Calculated properties

- InGaZnO₄ in the amorphous phase, In atom (bonded to 5 O at 2.11 to 2.28 Å), sample 8, generated by quenching, no defect introduced: r2SCAN (remark: such values missed their lab check, which had only other elements; a learned potential made the glass) quadrupole coupling C_Q of ¹¹⁵In 233 MHz, field-gradient asymmetry η 0.88